Computed values

compound, symmetry, system, lab value, method, remark, result
ZnSiS3, Cc, -, -, HSE06@PBE, -, computed energy band gap 3.56 eV
B4AsPSb2, R3m, 2 + 2 superlattice, -, DFT (PBEsol), -, density 5.366 g/cm3; mean nearest-neighbour (NN) spacing 2.072 Å; unit-cell edge length a 3.499 Å; cell length c 68.76 Å; mean bond length at the As site for 4-fold coordination 2.108 Å; mean bond length at the P site for 4-fold coordination 2.062 Å
La2PbSn5, Pmmm, -, -, DFT (PBE), doubtful, density of states N(E) averaged over approximately EF ± 0.4 eV 0.576 states/eV per atom
MnCrN2F2, Cmmm, superlattice period 1 + 1, -, PBEsol+U, -, net magnetization 0.83 μB/atom
LaZn2, P6/mmm, -, -, DFT (PBEsol), -, density of states N(E) averaged over approximately EF ± 0.4 eV 0.794 states/eV per atom
C15 HfFe2, Fd-3m, -, saturation moment per atom = 0.973 μB (MgCu2 type), DFT (PBE), -, net magnetization 1.07 μB/atom
ordered In0.5Ga0.5Se, -, "two-dimensional (2D) nanosheet, bilayer, one layer rotated by 180°, Se directly above In", -, PBEsol+D3(BJ), doubtful, ionisation energy 5.61 eV
Mn2Cd2AsPI2, P3m1, superlattice period 2 + 2, -, DFT (PBE), -, density 5.865 g/cm3; mean nearest-neighbour (NN) spacing 2.722 Å; unit-cell edge length a 3.961 Å; cell length c 28.94 Å; mean bond length at the P site for 3-fold coordination 2.435 Å; mean bond length at the As site for 3-fold coordination 2.577 Å
Mg2SnGeO6, Cm, superlattice period 1 + 1, -, DFT-LDA, doubtful: it includes the strain energy of another functional's geometry, heat of formation -2.14 eV/atom
AlInGa2Sb4, P2221, superlattice period 2 + 2, -, r2SCAN meta-GGA, -, heat of formation 0.06 eV/atom
Hf2Zr2CN3, Cm, superlattice period 4 + 4, -, r2SCAN meta-GGA, -, heat of formation -1.82 eV/atom
Al, Fm-3m, -, -, PBEsol+SOC, -, density of states N(E) averaged over approximately EF ± 0.4 eV 0.399 states/eV per atom
ordered In0.5Ga0.5S, -, "two-dimensional (2D) nanosheet, two stacked monolayers, same orientation, sulfur over hollow sites", -, DFT-LDA, doubtful, ionisation energy 5.88 eV
wurtzite GaAs, P63mc, -, -, DFT (PBE), -, elastic stiffness c44 32.40 GPa
BaCaZrNbO6, Cm, superlattice period 1 + 1, -, r2SCAN meta-GGA, -, mean atomic volume 13.9 Å^3/atom
MoSTe, -, "two-dimensional (2D) nanosheet, two stacked monolayers, same orientation, sulfur over hollow sites", -, PBE+D3(BJ), doubtful: the gap is so narrow that the bands may be crossed or inverted, computed energy band gap 0.03 eV
AlInB4P4As2, P-4m2, superlattice period 1 + 1, -, SevenNet-0 (machine-learned potential), -, heat of formation -0.14 eV/atom
Pd4BiAs2PBr4, P1, superlattice period 1 + 1, -, DFT (PBE), -, density 6.526 g/cm3; mean nearest-neighbour (NN) spacing 2.446 Å; unit-cell edge length a 6.015 Å; unit-cell edge length b 6.778 Å; cell length c 7.088 Å; mean bond length at the P site for 4-fold coordination 2.344 Å
GaTe, -, "sheet, two layers, turned 180°, Te over Ga", -, PBE+D3(BJ), -, interlayer binding energy of the bilayer 0.300 J/m2
Ti2Mo2CN3, P3m1, -, -, MACE-MPA-0 (machine-learned potential), -, mean atomic volume 10.1 Å^3/atom
CdMnO2, P3m1, -, -, optB88-vdW, not the ground state, net magnetization 1.21 μB/atom
In2MnAlO6, P-6m2, superlattice period 1 + 1, -, MACE-MPA-0 (machine-learned potential), -, Hill-averaged shear modulus GH 67.39 GPa; isotropic Young's modulus in the Voigt–Reuss–Hill (VRH) scheme 178.6 GPa; maximum phonon frequency at Γ (simulation cell) 663.4 cm⁻¹; Poisson's ratio (Hill) 0.325; polycrystalline longitudinal sound velocity 6.718 km s⁻¹; vt (polycrystal) 3.418 km s⁻¹
ordered W0.5Mo0.5Se2, P-6m2, -, -, DFT-LDA, -, mean atomic volume 19.5 Å^3/atom
MoTe2, -, "two-dimensional (2D) nanosheet, double layer, 180° relative rotation, Te facing a hollow of the other layer", -, DFT (PBE), -, ionisation energy 4.81 eV